Calculated properties

gas-phase reaction VCl3(OiPr) → VCl3 + OiPr / a collision-limit estimate on PBE0-D3(BJ) (remark: not checked against measurements) / log10 of an upper bound on the high-pressure rate constant in s⁻¹ (200 °C) -15.2 / log10 of an upper bound on the high-pressure rate constant in s⁻¹ (300 °C) -9.1 / log10 of an upper bound on the high-pressure rate constant in s⁻¹ (400 °C) -4.9
gas-phase reaction LaCl3(NH3) → LaCl3 + NH3 / a collision-limit estimate on r2SCAN-D4//PBE0-D3(BJ) (remark: not checked against measurements) / log10 of an upper bound on the high-pressure rate constant in s⁻¹ (200 °C) 4.8 / log10 of an upper bound on the high-pressure rate constant in s⁻¹ (300 °C) 7.0 / log10 of an upper bound on the high-pressure rate constant in s⁻¹ (400 °C) 8.5
gas-phase reaction SnMe3(SH) → SnMe3 + SH / a collision-limit estimate on ωB97M(2)//PBE0-D3(BJ) (remark: not checked against measurements) / log10 of an upper bound on the high-pressure rate constant in s⁻¹ (200 °C) -19.0 / log10 of an upper bound on the high-pressure rate constant in s⁻¹ (300 °C) -12.7 / log10 of an upper bound on the high-pressure rate constant in s⁻¹ (400 °C) -8.2
gas-phase reaction [Ca(OiPr)2]2 → 2 Ca(OiPr)2 / a collision-limit estimate on r2SCAN-D4//PBE0-D3(BJ) (remark: not checked against measurements) / log10 of an upper bound on the high-pressure rate constant in s⁻¹ (200 °C) -5.9 / log10 of an upper bound on the high-pressure rate constant in s⁻¹ (300 °C) -1.0 / log10 of an upper bound on the high-pressure rate constant in s⁻¹ (400 °C) 2.5
gas-phase reaction Hf(iBu)(OMe)3 → Hf(OMe)3 + iBu / a collision-limit estimate on PBE0-D3(BJ) (remark: not checked against measurements) / log10 of an upper bound on the high-pressure rate constant in s⁻¹ (200 °C) -10.5 / log10 of an upper bound on the high-pressure rate constant in s⁻¹ (300 °C) -4.8 / log10 of an upper bound on the high-pressure rate constant in s⁻¹ (400 °C) -0.8
the gas-phase reaction SiMe3(OH) → SiMe2(OH) + Me / a collision-limit estimate on r2SCAN-D4//PBE0-D3(BJ) (remark: not checked against measurements) / log10 of an upper bound on the high-pressure rate constant in s⁻¹ (200 °C) -20.9 / log10 of an upper bound on the high-pressure rate constant in s⁻¹ (300 °C) -14.0 / log10 of an upper bound on the high-pressure rate constant in s⁻¹ (400 °C) -9.2
gas-phase reaction Ba(MeCp)2 → Ba(MeCp) + MeCp / a collision-limit estimate on r2SCAN-D4//PBE0-D3(BJ) (remark: not checked against measurements) / log10 of an upper bound on the high-pressure rate constant in s⁻¹ (200 °C) -18.3 / log10 of an upper bound on the high-pressure rate constant in s⁻¹ (300 °C) -11.6 / log10 of an upper bound on the high-pressure rate constant in s⁻¹ (400 °C) -6.9
gas-phase reaction SiMe3(SMe) → SiMe3 + SMe / a collision-limit estimate on ωB97M(2)//PBE0-D3(BJ) (remark: not checked against measurements) / log10 of an upper bound on the high-pressure rate constant in s⁻¹ (200 °C) -23.3 / log10 of an upper bound on the high-pressure rate constant in s⁻¹ (300 °C) -16.0 / log10 of an upper bound on the high-pressure rate constant in s⁻¹ (400 °C) -10.9
gas-phase reaction Sc(tBu)3 → Sc(tBu)2 + tBu / a collision-limit estimate on r2SCAN-D4//PBE0-D3(BJ) (remark: not checked against measurements) / log10 of an upper bound on the high-pressure rate constant in s⁻¹ (200 °C) -5.2 / log10 of an upper bound on the high-pressure rate constant in s⁻¹ (300 °C) -0.7 / log10 of an upper bound on the high-pressure rate constant in s⁻¹ (400 °C) 2.4
the gas-phase reaction IrCp(C2H4)2 → IrCp(C2H4) + C2H4 / a collision-limit estimate on ωB97M(2)//PBE0-D3(BJ) (remark: not checked against measurements) / log10 of an upper bound on the high-pressure rate constant in s⁻¹ (200 °C) -5.0 / log10 of an upper bound on the high-pressure rate constant in s⁻¹ (300 °C) -0.9 / log10 of an upper bound on the high-pressure rate constant in s⁻¹ (400 °C) 2.0
the gas-phase reaction AlMe2(OEt) → AlMe2 + OEt / a collision-limit estimate on r2SCAN-D4//PBE0-D3(BJ) (remark: not checked against measurements) / log10 of an upper bound on the high-pressure rate constant in s⁻¹ (200 °C) -31.5 / log10 of an upper bound on the high-pressure rate constant in s⁻¹ (300 °C) -22.6 / log10 of an upper bound on the high-pressure rate constant in s⁻¹ (400 °C) -16.4
the gas-phase reaction SF6 → SF5 + F / a collision-limit estimate on CCSD(T)//PBE0-D3(BJ) (remark: not checked against measurements) / log10 of an upper bound on the high-pressure rate constant in s⁻¹ (200 °C) -29.0 / log10 of an upper bound on the high-pressure rate constant in s⁻¹ (300 °C) -20.6 / log10 of an upper bound on the high-pressure rate constant in s⁻¹ (400 °C) -14.7
the gas-phase reaction Lu(NH2)3 → Lu(NH2)2 + NH2 / a collision-limit estimate on ωB97M(2)//PBE0-D3(BJ) (remark: not checked against measurements) / log10 of an upper bound on the high-pressure rate constant in s⁻¹ (200 °C) -24.8 / log10 of an upper bound on the high-pressure rate constant in s⁻¹ (300 °C) -17.3 / log10 of an upper bound on the high-pressure rate constant in s⁻¹ (400 °C) -12.0
gas-phase reaction Ru(CO)4(N2) → Ru(CO)3(N2) + CO / a collision-limit estimate on PBE0-D3(BJ) (remark: not checked against measurements) / log10 of an upper bound on the high-pressure rate constant in s⁻¹ (200 °C) 4.9 / log10 of an upper bound on the high-pressure rate constant in s⁻¹ (300 °C) 7.2 / log10 of an upper bound on the high-pressure rate constant in s⁻¹ (400 °C) 8.9
gas-phase reaction Si(OH)(OtBu)3 → Si(OH)(OtBu)2 + OtBu / a collision-limit estimate on ωB97M(2)//PBE0-D3(BJ) (remark: not checked against measurements) / log10 of an upper bound on the high-pressure rate constant in s⁻¹ (200 °C) -37.3 / log10 of an upper bound on the high-pressure rate constant in s⁻¹ (300 °C) -27.1 / log10 of an upper bound on the high-pressure rate constant in s⁻¹ (400 °C) -19.9
gas-phase reaction SnCl3(dmae) → SnCl3 + dmae, dmae: 2-dimethylaminoethoxo / a collision-limit estimate on r2SCAN-D4//PBE0-D3(BJ) (remark: not checked against measurements) / log10 of an upper bound on the high-pressure rate constant in s⁻¹ (200 °C) -14.0 / log10 of an upper bound on the high-pressure rate constant in s⁻¹ (300 °C) -7.9 / log10 of an upper bound on the high-pressure rate constant in s⁻¹ (400 °C) -3.7
gas-phase reaction [Ga(NH2)3]2 → 2 Ga(NH2)3 / a collision-limit estimate on ωB97M-V//PBE0-D3(BJ) (remark: not checked against measurements) / log10 of an upper bound on the high-pressure rate constant in s⁻¹ (200 °C) 1.2 / log10 of an upper bound on the high-pressure rate constant in s⁻¹ (300 °C) 4.3 / log10 of an upper bound on the high-pressure rate constant in s⁻¹ (400 °C) 6.5
the gas-phase reaction SnMe3(NH2) → SnMe2(NH2) + Me / a collision-limit estimate on ωB97M-V//PBE0-D3(BJ) (remark: not checked against measurements) / log10 of an upper bound on the high-pressure rate constant in s⁻¹ (200 °C) -13.2 / log10 of an upper bound on the high-pressure rate constant in s⁻¹ (300 °C) -7.7 / log10 of an upper bound on the high-pressure rate constant in s⁻¹ (400 °C) -3.9
gas-phase reaction Ge(OMe)2 → Ge(OMe) + OMe / a collision-limit estimate on CCSD(T)//PBE0-D3(BJ) (remark: not checked against measurements) / log10 of an upper bound on the high-pressure rate constant in s⁻¹ (200 °C) -24.4 / log10 of an upper bound on the high-pressure rate constant in s⁻¹ (300 °C) -16.9 / log10 of an upper bound on the high-pressure rate constant in s⁻¹ (400 °C) -11.7
gas-phase reaction BH3(NH3) → BH3 + NH3 / a collision-limit estimate on ωB97M-V//PBE0-D3(BJ) (remark: not checked against measurements) / log10 of an upper bound on the high-pressure rate constant in s⁻¹ (200 °C) 4.6 / log10 of an upper bound on the high-pressure rate constant in s⁻¹ (300 °C) 6.8 / log10 of an upper bound on the high-pressure rate constant in s⁻¹ (400 °C) 8.4
gas-phase reaction TiMeCl3 → TiCl3 + Me / a collision-limit estimate on ωB97M(2)//PBE0-D3(BJ) (remark: not checked against measurements) / log10 of an upper bound on the high-pressure rate constant in s⁻¹ (200 °C) -6.7 / log10 of an upper bound on the high-pressure rate constant in s⁻¹ (300 °C) -2.5 / log10 of an upper bound on the high-pressure rate constant in s⁻¹ (400 °C) 0.5
gas-phase reaction Hf(NMe2)3(NEt2) → Hf(NMe2)2(NEt2) + NMe2 / a collision-limit estimate on ωB97M-V//PBE0-D3(BJ) (remark: not checked against measurements) / log10 of an upper bound on the high-pressure rate constant in s⁻¹ (200 °C) -23.8 / log10 of an upper bound on the high-pressure rate constant in s⁻¹ (300 °C) -16.1 / log10 of an upper bound on the high-pressure rate constant in s⁻¹ (400 °C) -10.8
gas-phase reaction FeCpMe(CO)2 → FeCpMe(CO) + CO / a collision-limit estimate on ωB97M-V//PBE0-D3(BJ) (remark: not checked against measurements; unsure, as CCSD(T) disagrees) / log10 of an upper bound on the high-pressure rate constant in s⁻¹ (200 °C) 7.3 / log10 of an upper bound on the high-pressure rate constant in s⁻¹ (300 °C) 9.4 / log10 of an upper bound on the high-pressure rate constant in s⁻¹ (400 °C) 10.9
the gas-phase reaction SnMe3(O2CH) → SnMe3 + O2CH / a collision-limit estimate on ωB97M(2)//PBE0-D3(BJ) (remark: not checked against measurements) / log10 of an upper bound on the high-pressure rate constant in s⁻¹ (200 °C) -27.4 / log10 of an upper bound on the high-pressure rate constant in s⁻¹ (300 °C) -19.3 / log10 of an upper bound on the high-pressure rate constant in s⁻¹ (400 °C) -13.6
gas-phase reaction SeHCl → SeCl + H / a collision-limit estimate on r2SCAN-D4//PBE0-D3(BJ) (remark: not checked against measurements) / log10 of an upper bound on the high-pressure rate constant in s⁻¹ (200 °C) -16.5 / log10 of an upper bound on the high-pressure rate constant in s⁻¹ (300 °C) -10.9 / log10 of an upper bound on the high-pressure rate constant in s⁻¹ (400 °C) -6.9
gas-phase reaction Si(NMe2)2(OH)2 → Si(NMe2)(OH)2 + NMe2 / a collision-limit estimate on r2SCAN-D4//PBE0-D3(BJ) (remark: not checked against measurements) / log10 of an upper bound on the high-pressure rate constant in s⁻¹ (200 °C) -21.8 / log10 of an upper bound on the high-pressure rate constant in s⁻¹ (300 °C) -14.5 / log10 of an upper bound on the high-pressure rate constant in s⁻¹ (400 °C) -9.4
gas-phase reaction ZrCl(OMe)3 → ZrCl(OMe)2 + OMe / a collision-limit estimate on r2SCAN-D4//PBE0-D3(BJ) (remark: not checked against measurements) / log10 of an upper bound on the high-pressure rate constant in s⁻¹ (200 °C) -29.8 / log10 of an upper bound on the high-pressure rate constant in s⁻¹ (300 °C) -21.1 / log10 of an upper bound on the high-pressure rate constant in s⁻¹ (400 °C) -14.9
gas-phase reaction AlCl3(OH2) → AlCl3 + H2O / a collision-limit estimate on CCSD(T)//PBE0-D3(BJ) (remark: not checked against measurements) / log10 of an upper bound on the high-pressure rate constant in s⁻¹ (200 °C) 4.7 / log10 of an upper bound on the high-pressure rate constant in s⁻¹ (300 °C) 6.7 / log10 of an upper bound on the high-pressure rate constant in s⁻¹ (400 °C) 8.1
gas-phase reaction Ta(CH2Ph)Cl4 → TaCl4 + CH2Ph / a collision-limit estimate on r2SCAN-D4//PBE0-D3(BJ) (remark: not checked against measurements) / log10 of an upper bound on the high-pressure rate constant in s⁻¹ (200 °C) 0.8 / log10 of an upper bound on the high-pressure rate constant in s⁻¹ (300 °C) 4.2 / log10 of an upper bound on the high-pressure rate constant in s⁻¹ (400 °C) 6.5
gas-phase reaction [TaBr5]2 → 2 TaBr5 / a collision-limit estimate on ωB97M(2)//PBE0-D3(BJ) (remark: not checked against measurements) / log10 of an upper bound on the high-pressure rate constant in s⁻¹ (200 °C) 11.4 / log10 of an upper bound on the high-pressure rate constant in s⁻¹ (300 °C) 12.9
gas-phase reaction InCl2(OtBu) → InCl(OtBu) + Cl / a collision-limit estimate on r2SCAN-D4//PBE0-D3(BJ) (remark: not checked against measurements) / log10 of an upper bound on the high-pressure rate constant in s⁻¹ (200 °C) -22.1 / log10 of an upper bound on the high-pressure rate constant in s⁻¹ (300 °C) -15.3 / log10 of an upper bound on the high-pressure rate constant in s⁻¹ (400 °C) -10.5
gas-phase reaction Ru(dmae)2 → Ru(dmae) + dmae, dmae: 2-dimethylaminoethoxo / a collision-limit estimate on ωB97M(2)//PBE0-D3(BJ) (remark: not checked against measurements; a ground state's spin is unsure) / log10 of an upper bound on the high-pressure rate constant in s⁻¹ (200 °C) -35.8 / log10 of an upper bound on the high-pressure rate constant in s⁻¹ (300 °C) -25.8 / log10 of an upper bound on the high-pressure rate constant in s⁻¹ (400 °C) -18.8